Ta3W (P4/mmm), neutral Ta vacancy (next to 8 Ta), 32-atom cell by r2SCAN+SOC => D(E) averaged from about 0.4 eV below to about 0.4 eV above EF 1.014 states/eV per atom
Zr4C3O (Cmmm, orthorhombic), oxygen-site phosphorus, 1/4 substitution by PBEsol => D(E) averaged from about 0.4 eV below to about 0.4 eV above EF 0.254 states/eV per atom
Ti4AuAsN2 (P-6m2, hexagonal), arsenic-site germanium, 1/4 substitution by optB88-vdW => D(E) averaged from about 0.4 eV below to about 0.4 eV above EF 0.582 states/eV per atom
diiron silicide (Fe2Si) (P-3m1, trigonal), silicon-site platinum, 1/12 substitution by r2SCAN (remark: doubtful) => D(E) averaged from about 0.4 eV below to about 0.4 eV above EF 0.593 states/eV per atom, DOS spin polarization near EF -10.97 %, total spin moment per cell 40.32 Bohr magnetons, largest single-site spin moment (m_max) 2.795 Bohr magnetons
NbPtPd4 (Cmmm, orthorhombic), neutral niobium vacancy, supercell size: 36 atoms by r2SCAN (remark: doubtful: the average over energy may be far from the value at the Fermi level itself, and can even change the other way) => D(E) averaged from about 0.4 eV below to about 0.4 eV above EF 0.705 states/eV per atom
Co4Ni3Cu3 (P3m1, trigonal) by MS-B86bl => D(E) averaged from about 0.4 eV below to about 0.4 eV above EF 0.801 states/eV per atom, DOS spin polarization near EF -59.85 %, largest single-site spin moment (m_max) 1.834 Bohr magnetons
In5S7 (C2/m) by r2SCAN+SOC => D(E) averaged from about 0.4 eV below to about 0.4 eV above EF 0.145 states/eV per atom
PdNi2Si2 (P4/mbm) by HSE06 => D(E) averaged from about 0.4 eV below to about 0.4 eV above EF 0.115 states/eV per atom
Hf2Ta2C3 (P-1, triclinic), neutral carbon self-interstitial, supercell size: 35 atoms by rev-vdW-DF2 => D(E) averaged from about 0.4 eV below to about 0.4 eV above EF 0.270 states/eV per atom
Pt2Zn3Ge2 (P63/mmc, hexagonal), zinc-site aluminum (9-fold site), 1/18 substitution by r2SCAN => D(E) averaged from about 0.4 eV below to about 0.4 eV above EF 0.260 states/eV per atom
Ta3Ru (P4/mmm), Fe substituting for Ru, 1 in 8 by r2SCAN => D(E) averaged from about 0.4 eV below to about 0.4 eV above EF 0.506 states/eV per atom, DOS spin polarization near EF 6.78 %, total spin moment per cell 1.044 Bohr magnetons, largest single-site spin moment (m_max) 1.884 Bohr magnetons
MnNi4Si2Ge4 (I-42m, tetragonal) by r2SCAN+rVV10 => D(E) averaged from about 0.4 eV below to about 0.4 eV above EF 0.380 states/eV per atom, DOS spin polarization near EF -11.21 %, largest single-site spin moment (m_max) 4.188 Bohr magnetons
ZrTi2PdSi4 (Pm, monoclinic) by PBEsol => D(E) averaged from about 0.4 eV below to about 0.4 eV above EF 0.475 states/eV per atom
Y4GeBiSe2 (P2/m, monoclinic), bismuth-site phosphorus, 1/4 substitution by HSE06 => D(E) averaged from about 0.4 eV below to about 0.4 eV above EF 0.227 states/eV per atom
Sc4GeN3 (P63/mmc, hexagonal), germanium-site tin, doped with 16.7% tin by PBEsol => D(E) averaged from about 0.4 eV below to about 0.4 eV above EF 0.194 states/eV per atom
HfTa2Pt2S10 (P-1, triclinic), neutral platinum self-interstitial, supercell size: 30 atoms by HSE12 => D(E) averaged from about 0.4 eV below to about 0.4 eV above EF 0.217 states/eV per atom